{"compound": "tetragonal Li2Ti6Zn intermetallic", "space_group": "No. 139", "method": "r²SCAN+rVV10", "ΔE_f [eV per atom]": 0.08}
{"compound": "trigonal ScGe2SbSe5", "space_group": "No. 156", "method": "r²SCAN+rVV10", "ΔE_f [eV per atom]": -0.68}
{"compound": "cubic Ag3TaSe4 (silver tantalum selenide)", "space_group": "No. 215", "method": "HSE06", "ΔE_f [eV per atom]": -0.55}
{"compound": "rhombohedral LaBiMgSiO6", "space_group": "No. 146", "method": "r2SCAN", "ΔE_f [eV per atom]": -2.76}
{"compound": "tetragonal BaMn2Ge2 (barium manganese germanide)", "space_group": "No. 139", "method": "r2SCAN", "ΔE_f [eV per atom]": -0.49}
{"compound": "monoclinic BeB2S4", "space_group": "No. 7", "method": "r2SCAN", "ΔE_f [eV per atom]": -0.67}
{"compound": "tetragonal Th3GeO8", "space_group": "No. 125", "method": "HSE06", "ΔE_f [eV per atom]": -3.44}
{"compound": "alpha-gadolinium molybdate", "method": "r2SCAN", "ΔE_f [eV per atom]": -2.70}